At the ωB97X-D3(BJ) level, gaseous SiF2(NCO)⁺ (singlet, cation of: difluoro(isocyanato)silicon) shows a Hirshfeld charge on the Si atom of 1.02 e, a Hirshfeld charge on each F atom of -0.08 e and a Hirshfeld charge on the isocyanato ligand of 0.13 e.

According to ωB97X-D3(BJ), gaseous Si(GeH3)(OMe)3⁺ (doublet, cation of: (germyl)trimethoxysilane) has a Hirshfeld charge on the Si atom of 0.58 e, a Hirshfeld charge on the germyl ligand of 0.38 e, a Hirshfeld charge on each methoxo ligand of 0.01 e, a Hirshfeld spin population on the Si atom of 0.21, a Hirshfeld spin population on the germyl ligand of 0.53 and a Hirshfeld spin population on each methoxo ligand of 0.08.

According to ωB97X-D3(BJ), gaseous Si(OMe)3 (name: trimethoxosilicon) has a Hirshfeld charge on the Si atom of 0.40 e, a Hirshfeld charge on each methoxo ligand of -0.13 e, a Hirshfeld spin population on the Si atom of 0.70 and a Hirshfeld spin population on each methoxo ligand of 0.1.

According to ωB97X-D3(BJ), gaseous Si(nPr)Cl2 (name: dichloro(propyl)silicon) has a Hirshfeld charge on the Si atom of 0.28 e, a Hirshfeld charge on the propyl ligand of -0.02 e, a Hirshfeld charge on each Cl atom of -0.13 e, a Hirshfeld spin population on the Si atom of 0.69, a Hirshfeld spin population on the propyl ligand of 0.11 and a Hirshfeld spin population on each Cl atom of 0.10.

According to ωB97X-D3(BJ), gaseous Si(nBu)Cl2⁺ (singlet, cation of: butyldichlorosilicon) has a Hirshfeld charge on the Si atom of 0.54 e, a Hirshfeld charge on the butyl ligand of 0.37 e and a Hirshfeld charge on each Cl atom of 0.05 e.

According to ωB97X-D3(BJ), gaseous SiH2ClBr⁺ (doublet, cation of: bromochlorosilane) has a Hirshfeld charge on the Si atom of 0.51 e, a Hirshfeld charge on each H atom of 0.00 e, a Hirshfeld charge on the Cl atom of 0.14 e, a Hirshfeld charge on the Br atom of 0.35 e, a Hirshfeld spin population on the Si atom of 0.01 and a Hirshfeld spin population on each H atom of 0.00.

At the ωB97X-D3(BJ) level, gaseous SiMe2(nPr)⁺ (singlet, cation of: dimethyl(propyl)silicon) shows a Hirshfeld charge on the Si atom of 0.63 e, a Hirshfeld charge on each methyl ligand of 0.07 e and a Hirshfeld charge on the propyl ligand of 0.23 e.

At the ωB97X-D3(BJ) level, gaseous SiH2F(NsBu2)⁺ (doublet, cation of: (di-sec-butylamino)fluorosilane) shows a Hirshfeld charge on the Si atom of 0.53 e, a Hirshfeld charge on each lone H on the central Si of -0.04 e, a Hirshfeld charge on the F atom of -0.16 e, a Hirshfeld charge on the di-sec-butylamido ligand of 0.70 e, a Hirshfeld spin population on the Si atom of 0.04 and a Hirshfeld spin population on each lone H on the central Si of 0.